First-principles data

## monoclinic HfO2 in P21/c, interstitial Ni, charge +2, atom: Hf with 7 O at 2.06 to 2.21 Å and 1 Ni at 2.52 Å, 2.5 Å from the defect
PBEsol ΔSCF on r²SCAN geometries results
remark: such values missed their lab check, which had only other elements; the frozen core may make Hf's shifts 10 to 20% too large
Hf 4f XPS chemical shift relative to the defect-free host: 0.33 eV

## orthorhombic HfO2(100) on amorphous SiO2, Hf atom (bonded to 6 O at 2.00 to 2.21 Å; 1.2 Å into the orthorhombic HfO2 from the interface) in a stack
PBEsol ΔSCF on HSE06 geometries results
remark: atoms' shifts narrowly missed their lab check; one small model of the interface; the frozen core made Hf's shifts 21% too large in test molecules
Hf 4f photoelectron peak shift in binding energy, zeroed at the mean line within the orthorhombic HfO2 film: -0.17 eV
initial-state part of the Hf 4f shift (relative to the mean line inside the orthorhombic HfO2): -0.38 eV
final-state (screening) part of the Hf 4f shift (relative to the mean line inside the orthorhombic HfO2): 0.21 eV